1. CuTe2 (copper ditelluride) (space group Pa-3), geometry optimized at the r²SCAN level: r2SCAN + Boltzmann transport with a constant mean free path (remark: this method missed its lab check; the bands' parts of the mean Hall coefficient nearly cancel, so unequal scattering could change even its sign) weak-field ordinary Hall coefficient at 295 K 1.09 ×10⁻¹⁰ m³/C
2. bare amorphous InGaZnO4, surface O atom (bonded to 3 Zn, and to Al of the adsorbate; 1.6 Å below the adsorbate-free surface's top heavy atom) beside intact adsorbed AlEt3, coverage 0.86 per nm²: PBEsol ΔSCF on r2SCAN+rVV10 geometries (remark: its lab check passed, but had no case like this; one small patch, and a learned potential made the glass; at best metastable, as a reacted form is lower) O 1s BE (vs. E_vac of the adsorbate-free surface, one-point calibration to experiment) 536.70 eV, O 1s CLS relative to the substrate component 0.61 eV
3. BN (boron nitride) (space group F-43m), As interstitial, at the chemical-potential limit giving the lowest formation energy, Δμ(As) = 0 eV (elemental reference): r2SCAN with HSE06 band edges (remark: a lower state may be missing; an unsure finite-size correction; not checked against measurements) formation energy E_f of the defect with charge +5 for a Fermi level at the top of the valence band 12.53 eV, formation energy E_f of the defect with charge +4 for a Fermi level at the top of the valence band 11.69 eV, formation energy E_f of the defect with charge +2 for a Fermi level at the top of the valence band 13.41 eV
4. CH2N adsorbed on Co/Si-terminated CoSi(100): rev-vdW-DF2 closest C(ads)–Co(surf) contact 2.04 angstrom, closest N(ads)–Si(surf) contact 1.84 angstrom, closest N(ads)–Co(surf) contact 1.94 angstrom, d(C–H) in the adsorbate 1.09 angstrom, d(C–N) in the adsorbate 1.38 angstrom
5. amorphous Ga2O3, O atom (bonded to 3 Ga at 1.86 to 1.96 Å) (the higher in coupling of 2 such), defect-free, quenched sample 3: HSE06 on r2SCAN geometries (remark: such values missed their lab check; a learned potential made the glass) ¹⁷O QCC (C_Q) 5.78 MHz
6. substitutional N at the O site in a-InGaZnO with In:Ga:Zn = 4:2:3, O position, pre-defect bond distances (Å): 1.82 (Ga), 1.97 (Zn), 2.02 (Zn), 2.26 (In): HSE06 (relaxed in HSE06) (remark: a learned potential made the glass; not checked against measurements, and a related check on crystals missed; one site in one model) reaction energy for filling the oxygen vacancy with ½N2 (charge state 0 → -1, Fermi level at the CBM, negative if favorable) 0.48 eV, reaction energy for filling the oxygen vacancy with ½N2 (charge state +2 → -1, Fermi level at the CBM, negative if favorable) 0.82 eV
7. freestanding rutile-type TiO2 (P42/mnm) nanosheet with (001) faces and a thickness of 10 cation layers, uncapped, lattice free to relax in plane, pre-relaxation areas: r2SCAN+rVV10 (remark: not checked against measurements) mean bond length of surface oxygen with 2 cation neighbours 1.86 angstrom, average q_Bader of surface O bound to 2 cations -1.13 e
8. AlN (aluminum nitride), Si substituting for N: DD-RSH-CAM (remark: this method missed its lab check on levels) emission FWHM at 300 K for electron capture in charge state 0 0.59 eV
9. gas-phase reaction WF3 → WF2 + F: a collision-limit estimate on CCSD(T)//PBE0-D3(BJ) (remark: not checked against measurements; spin-orbit coupling is treated only roughly; a ground state's spin is unsure) log10 of the upper-bound first-order rate constant (s⁻¹) in the high-pressure limit at 200 °C -41.7, log10 of the upper-bound first-order rate constant (s⁻¹) in the high-pressure limit at 300 °C -31.8, log10 of the upper-bound first-order rate constant (s⁻¹) in the high-pressure limit at 400 °C -24.8
10. clean W(110) surface, reaction MoOF4 → MoOF3* + F* at a full inhibitor layer of acetylacetone (enol) (bound by Hacac → C5H7O2* + ½ H2; 2.7 per nm²), 1.48 nm² surface unit cell: optB88-vdW//r2SCAN+rVV10 (remark: not checked against measurements; other bonds change too) TS energy relative to separated reactants -0.78 eV, TS energy on the inhibited surface relative to that on the uninhibited surface, each at its best site 2.77 eV, ΔE, separated reactants → adsorbed products -1.80 eV
11. Ir (iridium) (space group Fm-3m), unsupported (110) film with a thickness of 0.68 nm, made, 5 atomic layers thick, top surface covered by an ordered hydrogen overlayer at 9.5 atoms nm⁻², T = 300 K, current ∥ [001]: r²SCAN (remark: not checked against measurements; magnetic here, unlike the bulk, perhaps spuriously; functionals differ widely on its moments) ballistic electrical conductance per unit width with a rigid -0.2 eV shift of the Fermi level 8.60 G₀/nm, ballistic electrical conductance per unit width with a rigid -0.1 eV shift of the Fermi level 8.83 G₀/nm, ballistic electrical conductance per unit width with a rigid +0.1 eV shift of the Fermi level 9.74 G₀/nm, ballistic electrical conductance per unit width with a rigid +0.2 eV shift of the Fermi level 10.3 G₀/nm
12. α-germanium telluride, Mo substituting for Ge: DD-RSH-CAM (remark: spin-orbit coupling matters here, and is left out; a less sure level; may be too deep; less sure for a partly filled d or f shell; this method missed its lab check) (1+/0) CTL above the VBM 0.38 eV, (1+/0) CTL below the CBM 0.17 eV
13. gas-phase reaction TiH(OMe)3 → Ti(OMe)2 + MeOH: ωB97M-V//PBE0-D3(BJ) (remark: not checked against measurements; unsure, as CCSD(T) disagrees) ΔrH(298 K) 254.7 kJ mol⁻¹, reaction Gibbs free energy at 298 K and 1 bar 206 kJ mol⁻¹, reaction Gibbs free energy at 500 K and 1 bar 169 kJ mol⁻¹, reaction Gibbs free energy at 700 K and 1 bar 133 kJ mol⁻¹
14. NH2/NH-terminated amorphous Si3N4 (4.3 NH2/nm², 4.3 NH/nm²), reaction N-H* + Hf(MeCp)2Me2 → N-Hf(MeCp)2Me* + CH4 (Hf(MeCp)2Me2 = dimethylbis(methylcyclopentadienyl)hafnium), 2.33 nm² surface unit cell: r2SCAN+rVV10 (remark: this method missed its lab check on barriers; its edge-sharing tetrahedra may be unusually reactive; one patch of a glass that a learned potential made; the slab has a lower form) activation energy Ea referenced to the adsorbed state 1.01 eV, TS energy relative to separated reactants 0.11 eV
15. amorphous SiO2 film surface with an areal OH density of 4.1/nm², tricarbonyl(trimethylenemethane)ruthenium adsorbed on a full inhibitor layer of butylphosphonic acid (bound by BuPO3H2 + OH* → PC4H10O3* + H2O; 3.4 per nm²), 1.45 nm² surface unit cell: ωB97M-V//r2SCAN+rVV10 (remark: not checked against measurements; one patch of a glass that a learned potential made; the slab has a lower form) ΔE_ads for the molecularly adsorbed state (negative = stable) -0.83 eV
16. loss of one F atom from adsorbed AlHF2 to the Al/Rh-terminated RhAl(110) surface, leaving AlHF* and F*: rev-vdW-DF2 (remark: this method puts whole depositions too far uphill; a bond is so stretched that an adsorbate may be little more than its pieces) ΔE_rxn (species adsorbed separately) 0.82 eV
17. free-standing (011) slab of polar orthorhombic (Pca21) HfO2 with 6 cation layers, 1 O²⁻ relocated to the positive face from the negative face for every 74 Å², 1 by 2 surface cell, polar direction parallel to c: r2SCAN+rVV10 (remark: not checked against measurements; the k-mesh can miss a band edge) ionization energy (IE) of the surface toward which the polarization points 5.27 eV, E_vac − E_VBM at the negative polar surface 5.92 eV, χ (P⁺ surface) 2.16 eV, electron affinity of the negative polar surface 2.82 eV, calculated energy band gap (counting any surface states) 3.10 eV
18. Sn on In's site near the interface of amorphous Al2O3 on amorphous In3GaZn2O8, 0.0 Å into the amorphous Al2O3 from interface 1: HSE06 (remark: one site in one model; shallow levels aren't counted) only stable charge state within the gap of amorphous In3GaZn2O8 1 e
19. TaN (space group P-6m2), WC-type structure, under a constant hydrostatic tension of 2 GPa, in tension along [2-1-10], other stresses relaxed, stress and strain counted from the hydrostatic state: r²SCAN lateral strain normal to both the tensile axis and [0001] at 1% elongation -0.3 %, lateral strain normal to both the tensile axis and [0001] at 2.5% elongation -0.7 %, lateral strain normal to both the tensile axis and [0001] at 5% elongation -1.3 %, lateral strain normal to both the tensile axis and [0001] at 7.5% elongation -1.9 %, lateral strain normal to both the tensile axis and [0001] at 10% elongation -2.6 %, lateral strain normal to both the tensile axis and [0001] at 12.5% elongation -3.1 %
20. clean Ru(0001) surface, reaction Ru(EtCp)(dmpd) → C14H19Ru* + H* (by C-H scission; Ru(EtCp)(dmpd) = (2,4-dimethylpentadienyl)(ethylcyclopentadienyl)ruthenium) at a full inhibitor layer of aniline (bound by aniline → C6H6N* + ½ H2; 1.9 per nm²), 1.57 nm² surface unit cell: optB88-vdW//r2SCAN+rVV10 (remark: not checked against measurements) TS energy relative to separated reactants -0.48 eV, activation energy Ea referenced to the adsorbed state 0.66 eV, TS energy on the inhibited surface relative to that on the uninhibited surface, each at its best site 0.56 eV, ΔE, separated reactants → adsorbed products -1.15 eV
21. the reaction NH3* + O* → NH2* + OH* on Al-terminated θ-CuAl2(001): optB88-vdW//rev-vdW-DF2 (remark: the same calculation in rev-vdW-DF2 missed its lab check) activation energy Ea (reference: reactants adsorbed separately) 1.00 eV
22. interstitial hydrogen near the interface of a HfO2/SiO2 stack on Si0.5Ge0.5(001) strained to the Si lattice, 0.3 Å into the Si0.5Ge0.5 from interface 1, the upper (001) face of Si0.5Ge0.5 against SiO2, bonded to 1 Ge + 1 Si at charge +1, bonded to 1 Si at charge -1, Fermi level at the VBM of Si0.5Ge0.5, against H2 molecules: HSE06 (remark: one site in one model; not checked against measurements) ΔHf (q = +1) 0.92 eV, ΔHf (q = -1) 1.56 eV
23. Hf adatom on free-standing 1L 1H-MoS2 with one top-face S atom exchanged for O: HSE06+rVV10 on r2SCAN+rVV10 geometries (remark: the same calculation in r2SCAN+rVV10 missed its lab check; a lower state that displaces an atom of the sheet isn't counted) adsorption energy at the most stable site, relative to the isolated atom (positive = bound) 4.64 eV, energy of the lowest-energy site referenced to the adatom on the pristine sheet -2.01 eV
24. hydrolysis of Si(NHSiH3)(OSiH3)(OH)-NHSiH3 (a SiON cluster model) at the Si-N bond by liquid water, associative reaction in pure water with 3 more waters included explicitly, alternative to the lowest route found: LC-ωPBE-D3(BJ)/SMD//B3LYP-D4 (remark: this method missed its lab check; ωB97M-V's Si-N barriers are far below those from measured etch rates) largest free energy barrier at 25 °C measured from the reactants or any preceding minimum 84.6 kJ mol⁻¹
25. the reaction SiH2F2* → SiH2F* + F* on Si-terminated MnP-type RhSi(011) (axes b < a < c): harmonic transition-state theory on optB88-vdW//rev-vdW-DF2 (remark: the same calculation in rev-vdW-DF2 missed its lab check on barriers; further bonds break past the saddle) decadic logarithm of the forward rate coefficient in s⁻¹ at 200 °C 9.1, decadic logarithm of the forward rate coefficient in s⁻¹ at 300 °C 9.7, decadic logarithm of the forward rate coefficient in s⁻¹ at 400 °C 10.1, base-10 logarithm of the per-site reverse rate constant in s⁻¹ at 300 °C and unit coverages 2.2, log10 of the probability of reaction per surface impingement from the gas at 300 °C -2.3
26. the gas-phase reaction Ga(NH2)2(NMe2) → Ga(NH2)(NMe2) + NH2: ωB97M-V//PBE0-D3(BJ) in PySCF (remark: not checked against measurements) enthalpy of bond dissociation at 298 K 378.4 kJ mol⁻¹
27. Si(001)–SiO2 interface model 3, added F atom (bonded to 1 Si at 1.61 Å; 0.5 Å into the amorphous SiO2 from the interface) at a Si dangling bond (backed by three Si, a model of the Pb1 centre) with added F (charge 0; 0.2 Å into the Si from the interface) in a stack: HSE06 (remark: one small model of the interface) ground-state F partial charge from intrinsic atomic orbitals -0.54 e
28. ordered Sc0.125Al0.875N (space group Cm), Sb substituting for Al, ordered alloy, Wyckoff position 2a, coordinated by 4 N at an average distance of 1.91 Å: G₀W₀@r2SCAN + r2SCAN relaxation energies (remark: the host's gap may be too narrow; not converged with the cell's size; not checked against measurements) (0/1-) CTL above the VBM 4.55 eV, (1-/2-) CTL above the VBM 4.69 eV
29. HfSiO4 (space group I41/amd), vacancy of O next to a vacancy of O, in its lowest form at each charge: DD-r2SCAN (remark: not checked against measurements) lowest principal value of the force dipole tensor at defect charge q = +4, Fermi level at the top of the valence band (positive when it dilates the crystal) 0.9 eV, intermediate principal double-force moment of the defect (elastic dipole, positive = expansive), charge +4, Fermi level at the top of the valence band 6.4 eV, largest eigenvalue of the defect force-dipole tensor at charge +4, with the Fermi level at the valence band edge (positive when the defect expands the lattice) 15.9 eV
30. wurtzite Al0.67Sc0.33N with Be on 8.33% of the cation sites and O on 8.33% of the anion sites, stress-free, one quasi-random Al28Sc16Be4N44O4 cell, uniform polarization reversal through the layered hexagonal structure: LDA (remark: not checked against measurements) polarization reversal barrier 50.5 meV per formula unit, energy difference between the reversed and initial states at fixed dopant positions 1.8 meV per formula unit, ½ΔP on switching, c-axis component 100.4 μC cm⁻²
31. gas-phase reaction GeCl3(OCH2CF3)⁻ → GeCl3 + OCH2CF3⁻: ωB97M-V//ωB97X-D3(BJ) (remark: not checked against measurements) dissociation energy (T = 0 K) 3.14 eV
32. NaTl (sodium thallide) (space group P63/mmc), geometry optimized at the r²SCAN level: HSE06 + Boltzmann transport with a constant mean free path (remark: the same calculation in r2SCAN missed its lab check; so anisotropic that a polycrystal's value can lie far from the mean) ordinary Hall coefficient R0 at 295 K in a weak field parallel to a (negative for electron-like carriers) -91.7 ×10⁻¹⁰ m³/C, normal Hall coefficient at 295 K in a weak magnetic field parallel to c (negative for n-type conduction) -19.1 ×10⁻¹⁰ m³/C, low-field ordinary Hall constant at 295 K, averaged over field directions (positive if hole-like) -67.5 ×10⁻¹⁰ m³/C